DFT results

r²SCAN run on an O vacancy in amorphous In-Ga-Zn oxide (In:Ga:Zn = 5:1:3), mean over O sites bonded to 4 In (remark: a learned potential made the glass; not checked against measurements) finished: energy relative to the average O site (charge +2) = -0.09 eV
rev-vdW-DF2 run on the reaction cyclo[C(CH2CH3)CHCH(O)CHCH]* → cyclo[C(CHCH3)CHCH(O)CHCH]* + H* on Ru(10-11) finished: C-H distance in the transition state (breaking bond) = 1.42 Å, magnitude of the transition state's imaginary frequency (rigid slab) = 638 cm-1, net Bader charge on the adsorbate in the transition state = -0.95 e, zero-point correction to the forward barrier = -0.13 eV
LDA run on wurtzite-structure GaN containing 4.17 at.% beryllium and 4.17 at.% titanium relative to total cations, no applied stress, one SQS realization with cell contents Ga₄₄Be₂Ti₂N₄₈ (remark: not checked against measurements) finished: electromechanical coupling kt² = 1.6 %
transition-state theory on HSE06-D3(BJ)//r²SCAN+rVV10 run on amorphous Al₂O₃ surface bearing 7.2 OH groups per nm², reaction [C2H3O2]* + WF6 → F* + [C2H3O2]WF5* at a full inhibitor layer of acetic acid (bound by AcOH + OH* → C2H3O2* + H2O; 5.4 per nm²), 1.11 nm² surface unit cell, gas-phase pressure of 10 Pa (remark: not checked against measurements; an unconfirmed saddle; one patch of a glass that a learned potential made; other bonds change too; the product can fall back, so it assumes a further step that takes 1 s; the reference layer relaxed to a lower form; the slab has a lower form; with estimated vibrations) finished: log10 of the net rate per site in s⁻¹, ignoring competing reactions (250 °C) = -17.0, log10 of the net rate per site in s⁻¹, ignoring competing reactions (400 °C) = -16.2, log10 of the net rate per site in s⁻¹, ignoring competing reactions (550 °C) = -15.6
HSE06 on r²SCAN geometries run on In-Ga-Zn oxide (amorphous, 2:1:1 metal atomic ratio), O atom (bonded to 2 In, 1 Ga and 1 Zn; 3.76 Å from the defect) at interstitial H (charge -1; as H on metal; nearest metals Ga at 1.6 Å, In at 2.1 Å, Ga at 2.9 Å, Ga at 3.3 Å and Ga at 3.7 Å) (remark: such values missed their lab check; a learned potential made the glass; usually not the lowest form at this charge; includes a lasting rearrangement of the glass) finished: quadrupole coupling C_Q of ¹⁷O = -2.14 MHz
B3LYP-D4/C-PCM run on second intermediate in the aqueous cleavage of the Si-Ge bond of SiH(GeH3)F-GeH3 (a cluster model of SiGe) by F⁻, 3 further explicit waters, etchant at 1 mol/L, associative path; at this point: with the bond broken and a new group on the center finished: Si-Ge distance (bond to the leaving group) = 3.977 Å
HSE06-D3(BJ)//r²SCAN+rVV10 with a ωB97M-V cluster correction run on H-covered Si0.5Ge0.5(001)-2×1, strained to the lattice of Si (−2.0%), reaction H* + H* → H2(g) (recombinative desorption) at the two atoms of one dimer (Si-H and Ge-H), 2.36 nm² cell (remark: not checked against measurements; one random arrangement of the alloy; other bonds change too; the surface rearranged as it relaxed) finished: reaction energy (to the separated products) = 1.86 eV, reaction energy (to the adsorbed products, before desorption) = 1.76 eV, desorption energy of the gaseous product = 0.09 eV
LAK on r²SCAN geometries run on In-Ga-Zn oxide (amorphous, 2:1:3 metal atomic ratio), O atom (bonded to 1 In and 3 Zn at 1.90 to 2.50 Å), quenched sample no. 1, free of defects (remark: such values missed their lab check; a learned potential made the glass) finished: quadrupole coupling C_Q of ¹⁷O = 2.89 MHz
r²SCAN+rVV10 with PBEsol's Born charges and ε∞ run on TiO₂ in the rutile structure with Al on 2 of the Ti sites and 1 O site left vacant in 16 formula units, lowest arrangement found, (110) film strained 50% of the way to the lattice of MoO2, space group Cm, the ideal rutile cell's axes a ≤ b, single domain at 0 K and fixed strain (remark: this method missed its lab check; the rutile cell can't hold a distortion that may lower it; for one orientation of the dopants; the cell is polar, so this may be a frozen ferroelectric's response; undoped rutile TiO2 comes out much too soft) finished: permittivity between fields of ±1 MV/cm (normal to the film) = 59.0, polarization induced by 1 MV/cm (normal to the film, in the stiffer sense) = 5.11 μC/cm², energy density stored at 1 MV/cm (normal to the film, in the stiffer sense) = 2.50 J/cm³
r²SCAN run on a-In-Ga-O (cation ratio In:Ga = 3:1), In atom (bonded to 5 O; to 6 O without the defect; 2.64 Å from the defect) at interstitial H (charge -1; as a hydroxyl; nearest metals In at 2.6 Å, In at 2.6 Å, In at 2.7 Å, Ga at 2.8 Å and Ga at 2.9 Å) (remark: such values missed their lab check, which had only other elements; a learned potential made the glass; it may ionize in a larger cell; metals trap two of the electrons, and in HSE06 such forms are almost never as stable as charge +1) finished: quadrupole coupling C_Q of ¹¹⁵In = 121 MHz, field-gradient asymmetry η = 0.67
r²SCAN+rVV10 run on solid SnF₄ (I4/mmm), etch reaction SnF4(s) + 3 CH4(g) → SnF(CH3)3(g) + 3 HF(g) finished: overall reaction energy per atom removed = 4.28 eV
GGA-PBEsol run on Si(001)-(2×1):H surface (termination intact outside the sites involved), band of the antisymmetric Si-H stretch of SiH2 bonded to Cl and Si (one mode per cell) at the reacting site after the step SiH2Cl2(g) → SiH2Cl* + Cl* (at the two atoms of one dimer (bare Si and bare Si)), 2.4 nm² per periodic cell (remark: the product may have lower forms) finished: mean length of the stretching bonds = 1.498 Å
rev-vdW-DF2 run on unmodified copper (111), ordered monolayer of the thiol C12H26S (R-SH → RS* + ½ H2, R = dodecyl), coverage 5.21 molecules nm⁻², 2 per surface cell (remark: this kind of calculation missed its lab check; without the metal adatoms that real thiolates bind; such tilts were far too large) finished: mean tilt of the tails from the surface normal = 32 degrees
HSE06-D3//r²SCAN+rVV10 run on HBr adsorbed on amorphous HfO2 with 6.7 OH per nm², coverage 0.84 per nm², intact (remark: not checked against measurements; one small patch, and a learned potential made the glass; at best metastable, as a reacted form is lower in r2SCAN+rVV10) finished: adsorption energy (negative if bound) = -0.51 eV
ωB97M-V//PBE0-D3(BJ) run on gaseous AlF2 finished: ground-state spin multiplicity = 2
rev-vdW-DF2 run on SiMe3(OH) adsorbed on bare Rh(111), coverage 1.01 per nm², intact (remark: the same calculation in r2SCAN+rVV10 missed its lab check) finished: adsorption energy (negative if bound) = -0.82 eV
PBEsol on r²SCAN geometries run on monoclinic HfO2(010) between Mo(110) electrodes, mean line of the regular Mo atoms inside the electrode in a stack (remark: one small model of the interface) finished: standard deviation over atoms of the initial-state Mo 3d shift = 0.02 eV
r²SCAN+rVV10 run on pseudomorphic Ti/W(110) (remark: this method missed its lab check on wetting) finished: energy per atom to add monolayer 1 from the unstrained bulk metal (negative if it wets) = -0.75 eV, energy per atom to add monolayer 2 from the unstrained bulk metal = 0.04 eV, energy per atom to add monolayer 3 from the unstrained bulk metal = 0.09 eV, change in surface energy from the first monolayer, against the bulk metal = -1.70 J/m², binding energy per atom of the first monolayer against free atoms (positive if bound) = 5.63 eV, energy per atom to bury the first monolayer under the substrate's top layer = 0.52 eV
rev-vdW-DF2//r²SCAN+rVV10 run on monolayer MoS₂ with O_S substitutions at a density of 8.6 nm⁻², removal of one surface atom as MoO3(g), 1.40 nm² slab cell (remark: not checked against measurements; an upper bound; its electronic state is in doubt) finished: removal energy (at the easiest site found, with any ligands taken from the surface) = 10.50 eV
HSE06 on r²SCAN+rVV10 geometries run on polar orthorhombic (Pca21) ZrO2 with Sn on 3.12% of the cation sites, stress-free, one quasi-random Zr31SnO64 cell (remark: not checked against measurements) finished: theoretical band gap (counting any defect levels) = 5.33 eV
HSE06 (partly with r²SCAN force constants) + T-matrix and Boltzmann transport run on alpha-Ga₂O₃ (R3̄c, no. 167), Fe substituting for Ga (FeGa), charge q = 0, 2S = 5, n_def = 1×10²⁰ cm⁻³, direction-averaged (remark: the same calculation in r2SCAN missed its lab check; leaves out scattering by the defect's spin or reorientation) finished: lattice thermal conductivity at 300 K (with only the defect's mass change) = 14.6 W/(m K), lattice thermal conductivity at 300 K (with only the defect's force-constant change) = 14.6 W/(m K)
GGA-PBEsol run on polar orthorhombic (Pca21) Hf₀.₅Zr₀.₅O₂ with N on 6.25% of the anion sites and compensating vacancies on 3.12% of the O sites, stress-free cell, one SQS of composition Hf₁₆Zr₁₆O₅₈N₄, uniform +P to -P reversal, polar ↔ spacer layers (remark: the same calculation in r2SCAN+rVV10 missed its lab check; real films switch at far lower fields) finished: intrinsic coercive field from the path's steepest slope (forward) = 6.1 MV/cm, intrinsic coercive field from the path's steepest slope (backward) = 3.2 MV/cm
r²SCAN-D4//ωB97X-D3(BJ) run on the gas-phase ion-pair formation e⁻ + CH2(SiCl3)2 → SiCl3CH2SiCl2⁺ (rearranged) + Cl⁻ + e⁻, parent molecule: bis(trichlorosilyl)methane (remark: not checked against measurements) finished: thermochemical threshold energy at 0 K = 7.84 eV
HISS run on O_i near the a-Al₂O₃/a-InGaZn₄O₇ interface, z = 2.5 Å into a-InGaZn₄O₇ (z = 0 at interface 2), nearest bonded atoms 3 In at q = 0 and 3 In at q = -2 (remark: one site in one model; includes a wider rearrangement of the stack; the defect moves or rebonds away from this site; not converged with the cell's size; the same calculation in HSE06 missed its lab check) finished: transition level above valence band of amorphous InGaZn4O7 (0/-2) = 2.40 eV
r²SCAN+rVV10 run on (101̄0) 180° domain wall in wurtzite Zn₀.₉₁₇Mg₀.₀₈₃O, zigzag IDB*, single disorder realization, 216 sites (remark: not checked against measurements) finished: wall energy = 182 mJ/m², mean barrier for the wall to move one step, held flat = 237 mJ/m²
binary-encounter-Bethe (BEB) theory on Hartree-Fock orbitals with an ωB97M-V threshold run on gaseous PH2Ph, name: phenylphosphine (remark: not checked against measurements) finished: total electron-impact ionization cross section at 70 eV = 16.6 Å², total electron-impact ionization cross section at 100 eV = 16.0 Å², total electron-impact ionization cross section at 200 eV = 12.4 Å², total electron-impact ionization cross section at 500 eV = 7.19 Å², total electron-impact ionization cross section at 1000 eV = 4.33 Å²
ωB97M-V/SMD//B3LYP-D4 run on second transition state in the aqueous cleavage of the Si-N bond of Si(NH2)(OH)2-NH2 (a cluster model of silicon nitride) by HF with H3O⁺, 3 further explicit waters, etchant at 1 mol/L, its parts already together, associative path; at this point: 2 H transfers finished: Si-N Wiberg bond order (bond to the leaving group) = 0.54, intrinsic atomic orbital charge on the central Si = 1.86 e, intrinsic atomic orbital charge on the leaving N = -0.80 e
r²SCAN-D4/SMD//B3LYP-D4 run on cleavage of the Si–O bond by aqueous H₂PO₄⁻ in the SiF₃-OSi(OH)₃ cluster model of SiO₂, with 3 extra explicit water molecules and 1 M etchant, via an associative route (remark: this method missed its lab check) finished: Gibbs energy barrier at 25 °C (largest rise from the reactants or any minimum reached first) = 36.3 kJ/mol, log10 of the Eyring rate per bond in s⁻¹ (25 °C, 1 mol/L of etchant) = 6.4
ωB97M-V//ωB97X-D3(BJ) run on the gas-phase dissociation CHF2O → CHF2 + O, parent molecule: difluoromethoxy radical (remark: not checked against measurements) finished: bond dissociation energy at 0 K = 4.33 eV
B2GP-PLYP-D3(BJ)//ωB97X-D3(BJ) run on the gas-phase dissociative electron attachment e⁻ + tfac → CH3C(O)CHCO + CF3⁻, parent molecule: the neutral radical of the trifluoroacetylacetonato ligand (remark: not checked against measurements) finished: thermochemical threshold energy at 0 K = -0.68 eV
ωB97M-V//ωB97X-D3(BJ) run on gas-phase dissociation Nb(NtBu)Cl2 → Nb(NtBu)Cl + Cl (remark: not checked against measurements) finished: bond dissociation energy at 0 K = 4.96 eV
PBE0-D3(BJ)//ωB97X-D3(BJ) run on dissociative electron capture by gaseous NH₂OH to give H₂NO⁻ and atomic hydrogen, parent molecule: hydroxylamine (remark: not checked against measurements) finished: thermochemical threshold energy at 0 K = 3.05 eV